formula, space group, method, magnetic anisotropy constant [MJ/m³], magnetic anisotropy energy [meV per magnetic atom]
nickel platinum antimonide (Ni₉Pt₂Sb), P4/mmm, r²SCAN + SOC, 0.079, 0.0089
Y3Fe2Ge3, Cmcm, r²SCAN + SOC, 0.094, 0.046
molybdenum manganese phosphide (MoMn₂P), Cmcm, r²SCAN + SOC, 0.48, 0.078
Nb₃Fe₈Ga intermetallic, R3m, r²SCAN + SOC, 0.012, 0.0015
NiPt₃Ag₂ intermetallic, P3̄m1, r²SCAN + SOC, 1.50, 0.86
molybdenum iron boride (Mo₂FeB₂), P4/mbm, r²SCAN + SOC, 0.59, 0.19
EuSHBr, P6₃mc, r²SCAN + SOC, 0.15, 0.095
thallium lead vanadium chloride (TlPbVCl₆), P312, r²SCAN + SOC, -0.090, -0.15